First-principles data

Sc₂Ru₃Al intermetallic (#194) was studied in DFT (r2SCAN), where its net moment equals 0.3 μB/atom.
Ag₂MnF₆ (silver manganese fluoride) (#12) was studied in r2SCAN+U, where its net moment equals 0.3 μB/atom.
Within r2SCAN+U, La2FeInO6 (P21/c) is found to have a log moment slope with log volume of 0.03 and a hydrostatic bulk modulus of 167 GPa.
Within r2SCAN+U, Ba₂MnHfO₆ (barium manganese hafnium oxide) (#225) is found to have a net moment of 0.0 μB/atom.
PdGeF₆ (#163) was studied in DFT (r2SCAN), where its nearest neighbours (Ge–F) equals 1.81 Å and its nearest neighbours (Pd–F) equals 2.19 Å.
Fe₂NbIn intermetallic (#123) was studied in DFT (r2SCAN), where its elastic constant (C11) equals 254 GPa, its elastic constant (C12) equals 53.6 GPa, its elastic constant (C13) equals 109 GPa, its elastic constant (C33) equals 163 GPa, its elastic constant (C44) equals 101 GPa and its elastic constant (C66) equals 63.0 GPa.
RbAgCrO₄ (rubidium silver chromium oxide) (#159) was studied in DFT (r2SCAN), where its mean electron mass equals 17.00 m_e.
Within DFT (r2SCAN), Sc₅GaSi₂ (scandium gallium silicide) (#140) is found to have a plasma frequency of 1.70 eV, a rms Fermi velocity of 2.03 ×10⁵ m/s, a resistivity times mean free path of 38.5 ×10⁻¹⁶ Ω m², a lowest plasma frequency of 1.48 eV, a highest plasma frequency of 1.80 eV and a resistivity times mean free path along best axis of 35.5 ×10⁻¹⁶ Ω m².